Computed values

CaTi2SnO6 in Amm2
functional: DFT-r2SCAN
mass density: 4.54 g/cm3
signed distance to the hull of all other phases (positive above): 37 meV atom⁻¹
energy of cohesion: 6.13 eV per atom

Cs2HgTe in Fm-3m
functional: r²SCAN+rVV10
mass density: 5.68 g/cm3
signed distance to the hull of all other phases (positive above): 12 meV atom⁻¹
energy of cohesion: 2.14 eV per atom

HoTiTaO6 in P21/c
functional: DFT-r2SCAN
mass density: 7.78 g/cm3
signed distance to the hull of all other phases (positive above): -3 meV atom⁻¹

Ta2MoTe6 in C2/m
functional: r²SCAN+D4
mass density: 8.40 g/cm3
signed distance to the hull of all other phases (positive above): 17 meV atom⁻¹
N(E_F): 0.27 per eV per atom

Mn31AuN32 in I4/mmm
functional: DFT-r2SCAN
mass density: 6.53 g/cm3
energy of cohesion: 4.51 eV per atom
N(E_F): 0.326 per eV per atom

L12 NdPt3
functional: DFT-PBEsol
mass density: 17.11 g/cm3
signed distance to the hull of all other phases (positive above): 70 meV atom⁻¹
N(E_F): 0.72 per eV per atom

Sc3Te4 in R3m
functional: r²SCAN+rVV10
mass density: 5.33 g/cm3
signed distance to the hull of all other phases (positive above): 84 meV atom⁻¹
energy of cohesion: 4.61 eV per atom
N(E_F): 0.34 per eV per atom

GdBiS3 in R3c
functional: DFT-r2SCAN
mass density: 5.70 g/cm3
signed distance to the hull of all other phases (positive above): 37 meV atom⁻¹
energy of cohesion: 4.38 eV per atom

LaMg7 in Immm
functional: r²SCAN+rVV10
mass density: 2.59 g/cm3
energy of cohesion: 2.15 eV per atom
N(E_F): 0.426 per eV per atom

TaMoB2 in Amm2
functional: DFT-r2SCAN
mass density: 11.53 g/cm3
signed distance to the hull of all other phases (positive above): -5 meV atom⁻¹
energy of cohesion: 7.20 eV per atom
N(E_F): 0.37 per eV per atom

BiMg2O2(PO4) in Cmcm
functional: DFT-r2SCAN
mass density: 5.19 g/cm3
signed distance to the hull of all other phases (positive above): -5 meV atom⁻¹
energy of cohesion: 5.11 eV per atom

LiRhO2 in Fd-3m
functional: r²SCAN+rVV10
mass density: 6.26 g/cm3
signed distance to the hull of all other phases (positive above): 10 meV atom⁻¹
energy of cohesion: 4.73 eV per atom

vanadium(IV) oxide(M1)
functional: r²SCAN+U
mass density: 4.64 g/cm3
signed distance to the hull of all other phases (positive above): 9 meV atom⁻¹
experimental value: density 4.65 g/cm³ (monoclinic, X-ray density)

LiSr2MgSn2 in P21/c
functional: DFT-r2SCAN
mass density: 4.22 g/cm3
signed distance to the hull of all other phases (positive above): 8 meV atom⁻¹
energy of cohesion: 2.88 eV per atom
N(E_F): 0.48 per eV per atom

Ag2BeSnSe4 in I-4
functional: r²SCAN+rVV10
mass density: 5.68 g/cm3
signed distance to the hull of all other phases (positive above): 15 meV atom⁻¹
energy of cohesion: 3.50 eV per atom

Rb2CuF5 in Pnma
functional: DFT-r2SCAN
mass density: 4.33 g/cm3
signed distance to the hull of all other phases (positive above): -78 meV atom⁻¹
energy of cohesion: 3.65 eV per atom